DFT results

When NbNiGe(100) (Pnma, No. 62) (slab thickness = 12.5 Å) is calculated with HSE03, the vacuum work function is 4.76 eV.
We ran HSE06 on Ir3Pt (I4/mmm) and found that its average DOS within approximately ±0.2 eV of the Fermi level is 0.790 states/eV per atom and its ⟨v$_F$⟩ is 5.995 10⁵ m/s.
We ran HSE06 on neutral antisite Pd on the Ga sublattice (Pd$_{\mathrm{Ga}}$) (next to 3 Ga and 2 Pd) in BaPdGa$_6$ (P4/mmm, No. 123) (32-atom simulation cell, with respect to the elemental phases) (remark: doubtful: it includes the strain energy of another functional's geometry) and found that its formation enthalpy is -0.08 eV.
We ran GAM on Pd$_3$Au$_2$In$_2$Sn(11$\bar{2}$0) (R3m, No. 160) (slab thickness = 6.6 Å) (remark: doubtful: it includes the strain energy of another functional's geometry) and found that its surface energy σ is 0.60 J m⁻².
We ran PBEsol+DMFT on CuInO$_3$ (R3m, No. 160) and found that its largest persistent d-electron local moment in the paramagnet is 0.117 μB, its largest unscreened (instantaneous) d-shell local moment is 0.906 μB and its quasiparticle mass renormalisation is 1.234.
When Sr$_2$PtI(100) (P2$_1$/m, No. 11) (slab thickness = 12.3 Å) is calculated with PBEsol, the surface energy σ is 0.33 J m⁻².
When Mg3La3PdAu2 (P-62m) is calculated with PBEsol, the elastic stiffness constant C$_{33}$ is 82.17 GPa, the elastic stiffness constant C$_{44}$ is 30.87 GPa, the Poisson's ratio (Voigt–Reuss–Hill average) is 0.365, the aggregate compressional wave velocity V$_P$ is 3.470 km s⁻¹, the speed of sound (shear waves, polycrystal) is 1.602 km s⁻¹ and the Θ$_D$ (elastic) is 186.0 K.
We ran r²SCAN on Hf5ZrIr4Cu2 (C2/m) and found that its average DOS within approximately ±0.4 eV of the Fermi level is 0.542 states/eV per atom and its energy of mixing ΔE$_{mix}$ (reference states: Zr$_3$Ir$_2$Cu and Hf$_3$Ir$_2$Cu, both in space group Cmmm) is -3.499 meV per atom.
We ran PBEsol on Cd incorporated on the Pd sublattice (Cd$_{\mathrm{Pd}}$) (8-fold site) in Mg$_3$Pd$_4$Al$_2$ (P$\bar{3}$m1, No. 164) (1 out of 16) (remark: doubtful) and found that its substitution energy E$_{sub}$ is 1.75 eV.
We ran TM on the (11-20) surface of MgO (P63mc) (6.5 Å film) and found that its electron affinity (EA) is 2.66 eV. In experiments on MgO (rocksalt, Fm-3m), the electron affinity is 0.85 eV (300 K).
We ran PBEsol on K incorporated on the Sr sublattice (K$_{\mathrm{Sr}}$) in Ba$_2$SrTaO$_6$ (P2$_1$/c, No. 14) (1 out of 4) and found that its substitution energy E$_{sub}$ is 4.90 eV.
We ran HSE12s on W$_7$Mo$_5$(100) (C2/m, No. 12) (slab thickness = 20.0 Å) and found that its average DOS within approximately ±0.2 eV of the Fermi level is 0.440 states/eV per atom.
When Li$_2$CN$_2$(100) (I4/mmm, No. 139) (slab thickness = 5.5 Å) is calculated with r²SCAN, the calculated E$_g$ is 3.88 eV.
We ran AM05 on 2H delafossite AgAlO$_2$(10$\bar{1}$0) (slab thickness = 12.5 Å) (remark: doubtful: it includes the strain energy of another functional's geometry) and found that its surface energy σ is 1.09 J m⁻².
When CaY$_4$Pt$_5$(101) (P4/mmm, No. 123) (slab thickness = 10.2 Å) is calculated with PBEsol, the surface energy σ is 1.61 J m⁻².
We ran PBEsol on Sc$_2$Te$_3$(010) (P2$_1$/m, No. 11) (slab thickness = 8.1 Å) and found that its surface energy σ is 0.62 J m⁻².
When ordered K$_{0.5}$Na$_{0.5}$H (P4/mmm, No. 123) is calculated with CHGNet 0.3.0 (machine-learned potential), the average volume per atom is 19.0 Å³/atom.
When Sr$_5$Ca$_2$(001) (C2/c, No. 15) (slab thickness = 10.6 Å) is calculated with PBEsol, the surface energy σ is 0.50 J m⁻².
We ran r²SCAN on Sr$_2$Cu$_2$CoO$_2$S$_2$(100) (I4/mmm, No. 139) (slab thickness = 5.7 Å) and found that its average DOS within approximately ±0.2 eV of the Fermi level is 0.155 states/eV per atom, its DOS spin polarization near E$_F$ is -31.92 % and its maximum spin magnetic moment on a single atom is 2.497 μB.
When Sc$_2$CuAgO$_4$ (C2/m, No. 12) is calculated with SevenNet-0 (machine-learned potential), the ΔE$_f$ is -2.35 eV per atom.
We ran HSE06+D3 on Nb substituting for Zr in ZrSe2Br2 (C2/m) (1 in 10) and found that its a-axis lattice constant is 6.766 Å, its unit-cell parameter b is 12.36 Å, its lattice parameter c is 7.214 Å, its average distance from the impurity site to the 8 nearest atoms is 2.690 Å and its ΔV$_{atom}$/V$_{atom}$ is -0.817 %.
We ran HSE06 on As substituting for Bi in Bi4Ge3O12 (I-43d) (1 in 8) and found that its a-axis lattice constant is 10.60 Å, its average distance from the impurity site to the 3 nearest atoms is 1.812 Å and its ΔV$_{atom}$/V$_{atom}$ is 0.015 %.
We ran HSE06 on LaZrGe (I4/mmm, No. 139) and found that its average DOS within approximately ±0.4 eV of the Fermi level is 1.044 states/eV per atom.
When Rb2O4ICl (C2/m) is calculated with HSE06, the mass per unit volume is 3.747 g/cm^3, the mean nearest-neighbor separation is 2.022 Å, the a-axis lattice constant is 17.32 Å, the unit-cell parameter b is 6.551 Å, the lattice parameter c is 6.698 Å and the conventional-cell β is 112.1 °.